DFT results

Q: What does r2SCAN give for Ta<sub>3</sub>Ni<sub>4</sub> (space group I4/mmm)?
A: The degree of elongation of the equilibrium particle shape is 1, the Wulff shape flatness is 1.01, the fraction of the Wulff shape covered by the predominant {hkl} family is 37 %, the weighted surface energy of the Wulff shape is 2.67 J/m^2, the E<sub>form</sub> (5 nm NP) is 0.018 eV/atom and the sphericity of the Wulff shape is 0.94.

Q: What does r2SCAN+rVV10 give for Sr<sub>2</sub>CuIn<sub>3</sub> (space group Cm)?
A: The degree of elongation of the equilibrium particle shape is 1.22, the Wulff shape flatness is 1.08, the fraction of the Wulff shape covered by the predominant {hkl} family is 22 %, the weighted surface energy of the Wulff shape is 0.753 J/m^2, the E<sub>form</sub> (5 nm NP) is -0.284 eV/atom and the sphericity of the Wulff shape is 0.92.

Task: estimate the r2SCAN+rVV10 result for Li<sub>5</sub>GeAs<sub>3</sub> (space group C2/c).
Answer: degree of elongation of the equilibrium particle shape 1.15, Wulff shape flatness 1.06, fraction of the Wulff shape covered by the predominant {hkl} family 54 %, weighted surface energy of the Wulff shape 0.432 J/m^2, E<sub>form</sub> (5 nm NP) -0.528 eV/atom and sphericity of the Wulff shape 0.85

Task: estimate the r2SCAN result for Sr<sub>2</sub>SnO<sub>4</sub> (space group P4<sub>2</sub>/ncm).
Answer: degree of elongation of the equilibrium particle shape 1, Wulff shape flatness 1.17, fraction of the Wulff shape covered by the predominant {hkl} family 36 %, weighted surface energy of the Wulff shape 1.02 J/m^2, E<sub>form</sub> (5 nm NP) -2.513 eV/atom and sphericity of the Wulff shape 0.89

Task: estimate the r2SCAN result for YIn(BO<sub>3</sub>)<sub>2</sub> (space group R-3).
Answer: degree of elongation of the equilibrium particle shape 1, Wulff shape flatness 1.22, fraction of the Wulff shape covered by the predominant {hkl} family 65 %, weighted surface energy of the Wulff shape 0.99 J/m^2, E<sub>form</sub> (5 nm NP) -2.725 eV/atom and sphericity of the Wulff shape 0.901

Q: What does r2SCAN give for hexagonal FeInO<sub>3</sub> (space group P6<sub>3</sub>/mmc)?
A: The degree of elongation of the equilibrium particle shape is 1.015, the Wulff shape flatness is 1, the fraction of the Wulff shape covered by the predominant {hkl} family is 40 %, the weighted surface energy of the Wulff shape is 1.33 J/m^2, the E<sub>form</sub> (5 nm NP) is -1.633 eV/atom and the sphericity of the Wulff shape is 0.95.

Q: What does r2SCAN give for TbRh3In2 (space group P-3m1, No. 164)?
A: The degree of elongation of the equilibrium particle shape is 1, the Wulff shape flatness is 1.008, the fraction of the Wulff shape covered by the predominant {hkl} family is 49 %, the weighted surface energy of the Wulff shape is 1.31 J/m^2, the E<sub>form</sub> (5 nm NP) is -0.541 eV/atom and the sphericity of the Wulff shape is 0.92.

Task: estimate the r2SCAN result for K2NiF4-type Sr<sub>2</sub>VO<sub>4</sub>.
Answer: degree of elongation of the equilibrium particle shape 1, Wulff shape flatness 1.272, weighted surface energy of the Wulff shape 0.94 J/m^2, E<sub>form</sub> (5 nm NP) -2.942 eV/atom and sphericity of the Wulff shape 0.91

Q: What does r2SCAN+rVV10 give for wurtzite-stannite Ag<sub>2</sub>HgSnSe<sub>4</sub>?
A: The degree of elongation of the equilibrium particle shape is 1.4, the Wulff shape flatness is 1.27, the weighted surface energy of the Wulff shape is 0.329 J/m^2, the E<sub>form</sub> (5 nm NP) is -0.186 eV/atom and the sphericity of the Wulff shape is 0.87.

Q: What does r2SCAN+rVV10 give for Zr<sub>3</sub>SiO<sub>8</sub> (space group I-42m)?
A: The degree of elongation of the equilibrium particle shape is 1, the Wulff shape flatness is 1.082, the fraction of the Wulff shape covered by the predominant {hkl} family is 30 %, the weighted surface energy of the Wulff shape is 1.77 J/m^2, the E<sub>form</sub> (5 nm NP) is -3.455 eV/atom and the sphericity of the Wulff shape is 0.96.

Task: estimate the r2SCAN+rVV10 result for Ca2Ni7P4 (space group Pmn21).
Answer: degree of elongation of the equilibrium particle shape 1.03, Wulff shape flatness 1.01, fraction of the Wulff shape covered by the predominant {hkl} family 31 %, weighted surface energy of the Wulff shape 1.601 J/m^2, E<sub>form</sub> (5 nm NP) -0.635 eV/atom and sphericity of the Wulff shape 0.95

Q: What does r2SCAN give for Zr<sub>4</sub>SiC<sub>2</sub> (space group Cmcm)?
A: The degree of elongation of the equilibrium particle shape is 1.07, the Wulff shape flatness is 1.03, the fraction of the Wulff shape covered by the predominant {hkl} family is 49 %, the weighted surface energy of the Wulff shape is 1.92 J/m^2, the E<sub>form</sub> (5 nm NP) is -0.631 eV/atom and the sphericity of the Wulff shape is 0.89.

Task: estimate the r2SCAN+rVV10 result for Hf<sub>6</sub>Co<sub>23</sub> (space group Fm-3m).
Answer: degree of elongation of the equilibrium particle shape 1, Wulff shape flatness 1, weighted surface energy of the Wulff shape 2.839 J/m^2, E<sub>form</sub> (5 nm NP) 0.063 eV/atom and sphericity of the Wulff shape 0.97

Q: What does r2SCAN give for Ti<sub>3</sub>B<sub>3</sub>N (space group Cmcm)?
A: The degree of elongation of the equilibrium particle shape is 1.02, the Wulff shape flatness is 1.18, the fraction of the Wulff shape covered by the predominant {hkl} family is 55 %, the weighted surface energy of the Wulff shape is 2.46 J/m^2, the E<sub>form</sub> (5 nm NP) is -1.098 eV/atom and the sphericity of the Wulff shape is 0.876.

Task: estimate the r2SCAN result for Nb<sub>4</sub>GaC<sub>2</sub> (space group Cmcm).
Answer: degree of elongation of the equilibrium particle shape 1.05, Wulff shape flatness 1.05, fraction of the Wulff shape covered by the predominant {hkl} family 48.1 %, weighted surface energy of the Wulff shape 2.31 J/m^2, E<sub>form</sub> (5 nm NP) -0.330 eV/atom and sphericity of the Wulff shape 0.91

Q: What does r2SCAN+rVV10 give for tetragonal HfO<sub>2</sub>?
A: The degree of elongation of the equilibrium particle shape is 1, the Wulff shape flatness is 1.18, the fraction of the Wulff shape covered by the predominant {hkl} family is 55 %, the weighted surface energy of the Wulff shape is 1.602 J/m^2, the E<sub>form</sub> (5 nm NP) is -3.678 eV/atom and the sphericity of the Wulff shape is 0.91.

Task: estimate the r2SCAN+rVV10 result for In<sub>2</sub>GeSe (space group I-42d).
Answer: degree of elongation of the equilibrium particle shape 1.11, Wulff shape flatness 1, fraction of the Wulff shape covered by the predominant {hkl} family 42 %, weighted surface energy of the Wulff shape 0.64 J/m^2, E<sub>form</sub> (5 nm NP) -0.165 eV/atom and sphericity of the Wulff shape 0.95

Task: estimate the r2SCAN+rVV10 result for La<sub>12</sub>MgNi<sub>6</sub> (space group Im-3).
Answer: degree of elongation of the equilibrium particle shape 1, Wulff shape flatness 1, weighted surface energy of the Wulff shape 1.03 J/m^2, E<sub>form</sub> (5 nm NP) 0.010 eV/atom, sphericity of the Wulff shape 0.98 and A({100})/A<sub>total</sub> from the Wulff construction 11.7 %

Q: What does r2SCAN give for Sc<sub>2</sub>ZnN (space group Cmcm)?
A: The degree of elongation of the equilibrium particle shape is 1.11, the Wulff shape flatness is 1.02, the fraction of the Wulff shape covered by the predominant {hkl} family is 48 %, the weighted surface energy of the Wulff shape is 1.46 J/m^2, the E<sub>form</sub> (5 nm NP) is -1.054 eV/atom and the sphericity of the Wulff shape is 0.90.

Task: estimate the r2SCAN result for Ag<sub>6</sub>GeO<sub>4</sub>(SO<sub>4</sub>) (space group I4<sub>1</sub>/amd).
Answer: degree of elongation of the equilibrium particle shape 1.45, Wulff shape flatness 1, fraction of the Wulff shape covered by the predominant {hkl} family 53 %, weighted surface energy of the Wulff shape 0.527 J/m^2, E<sub>form</sub> (5 nm NP) -0.796 eV/atom and sphericity of the Wulff shape 0.91

Q: What does r2SCAN+rVV10 give for chalcopyrite MgSnAs<sub>2</sub>?
A: The degree of elongation of the equilibrium particle shape is 1.01, the Wulff shape flatness is 1, the fraction of the Wulff shape covered by the predominant {hkl} family is 41 %, the weighted surface energy of the Wulff shape is 0.806 J/m^2, the E<sub>form</sub> (5 nm NP) is -0.229 eV/atom and the sphericity of the Wulff shape is 0.95.

Task: estimate the r2SCAN+rVV10 result for Rb<sub>2</sub>Zn<sub>5</sub>As<sub>4</sub> (space group Cmcm).
Answer: degree of elongation of the equilibrium particle shape 1.025, Wulff shape flatness 1.11, weighted surface energy of the Wulff shape 0.59 J/m^2, E<sub>form</sub> (5 nm NP) -0.340 eV/atom and sphericity of the Wulff shape 0.95

Task: estimate the r2SCAN+rVV10 result for La<sub>2</sub>FeC (space group Immm).
Answer: degree of elongation of the equilibrium particle shape 1.11, Wulff shape flatness 2.19, fraction of the Wulff shape covered by the predominant {hkl} family 44 %, weighted surface energy of the Wulff shape 0.91 J/m^2, E<sub>form</sub> (5 nm NP) 0.066 eV/atom and sphericity of the Wulff shape 0.84

Q: What does r2SCAN give for BaMn<sub>2</sub>P<sub>2</sub> (space group I4/mmm)?
A: The degree of elongation of the equilibrium particle shape is 1, the Wulff shape flatness is 1.45, the weighted surface energy of the Wulff shape is 0.75 J/m^2, the E<sub>form</sub> (5 nm NP) is -0.913 eV/atom, the sphericity of the Wulff shape is 0.87 and the A({001})/A<sub>total</sub> from the Wulff construction is 9 %.